DFT results

compound, system, method, remark, result
α-cristobalite SiO₂(101) (4.9 single silanols per nm²) with adsorbed MoOCl₄, "adsorbed as the whole molecule, 0.61 per square nanometre", RPBE-D3//r²SCAN+rVV10, the same calculation in r2SCAN+rVV10 missed its lab check, adsorption energy (negative if bound) -0.72 eV
silicon–hafnium neutral-atom pair in isolation, lowest-energy spin-unrestricted solution found, scalar-relativistic r²SCAN, -, expectation value of S² (0.25 Å apart) 2.06; expectation value of S² (0.3 Å apart) 2.05; expectation value of S² (0.35 Å apart) 2.03; expectation value of S² (0.4 Å apart) 2.01; expectation value of S² (0.45 Å apart) 2.00; expectation value of S² (0.5 Å apart) 6.00
clean GaN(101̄0) with one In atom substituted at the nearest same-type surface site not bonded to the reaction site, "reaction NH3(g) → NH2* + H* (dissociative adsorption; NH2 goes to the Ga atom and H to the N atom) at two bonded surface atoms (bare Ga and bare N), in-plane supercell area 1.32 nm²", RPBE//r²SCAN+rVV10, not checked against measurements, reaction energy (from the separated reactants to the product) -1.95 eV
free-standing (001) slab of tetragonal (P42/nmc) Hf₀.₅Zr₀.₅O₂ with 6 cation layers, "indexed using lattice parameters 3.6, 3.6 and 5.2 Å, alternating planes of hafnium and zirconium, uptake of 2 NH₃ per 26 Å² cell on each face", r²SCAN+rVV10, not checked against measurements; the lowest empty level may be a vacuum state; it may have no barrier to the lower form; sensitive to the arrangement of H; only metastable; the k-mesh can miss a band edge, electron affinity (mean of both faces) 0.55 eV; computed band gap (counting any surface states) 3.84 eV
the reaction Al(C2H5)F2* → AlF2* + C2H5* on Al-terminated Al3Ti(110), -, harmonic transition-state theory on rev-vdW-DF2, this method missed its lab check on barriers, "log10 of the forward rate constant in s⁻¹ (200 °C) 7.3; log10 of the forward rate constant in s⁻¹ (300 °C) 8.2; log10 of the forward rate constant in s⁻¹ (400 °C) 8.9; log10 of the backward rate constant in s⁻¹ (300 °C, per site at unit coverages) 11.9; log10 of the reaction probability per collision from the gas (300 °C) 0.0"
SiC_ad → Cad + Si_ad on the (101̄5) surface of Ru, -, rev-vdW-DF2, -, C-Si distance in the transition state (breaking bond) 2.56 Å; magnitude of the transition state's imaginary frequency (rigid slab) 83 cm-1; net Bader charge on the adsorbate in the transition state -0.14 e; zero-point correction to the forward barrier -0.01 eV
amorphous In-Ga-Zn oxide (In:Ga:Zn = 1:1:4), O atom (of those within 4 Å) whose 1s level changes most at an O vacancy holding one H (charge +1), HSE06 on r²SCAN geometries, such values missed their lab check; a learned potential made the glass; some sites include a lasting rearrangement of the glass, size of the quadrupole coupling C_Q of ¹⁷O (mean over the 3 sites where it's bonded to 4 Zn) 1.76 MHz
clean Mo(110), "diethylzinc adsorbed on a full inhibitor layer of (dimethylamino)trimethylsilane (bound by SiMe3(NMe2) → SiC5H14N* + ½ H2; 2.0 per nm²), in-plane cell area 1.54 nm²", rev-vdW-DF2//r²SCAN+rVV10, "not checked against measurements; the adsorbed precursor has a lower state, perhaps behind a barrier; the inhibitors move aside, over an unknown barrier", molecular adsorption energy (negative if bound) -0.92 eV